DFT results

BaSnF₆ (barium hexafluorostannate) (R3̄m), -1% uniaxial strain along [11-20]
functional: DFT (r2SCAN)
lattice constant a: 7.526 Å
lattice constant c: 7.428 Å
density: 5.097 g/cm³
mean distance to the nearest neighbour: 2.070 Å
shortest distance from Sn to its first shell of neighbours: 1.970 Å
longest distance from Sn to its first shell of neighbours: 1.972 Å

LaMnSbO₆ (P312)
functional: hybrid DFT (HSE06)
remark: without LO-TO splitting
highest zone-center phonon: 707 cm⁻¹

VFeSb (F4̄3m), +1% uniaxial strain along [001]
functional: DFT-PBEsol
remark: without LO-TO splitting
highest zone-center phonon: 281 cm⁻¹

In₂Ga₂AlP₅ (R3m)
functional: MS2
electron effective mass: 0.13 electron masses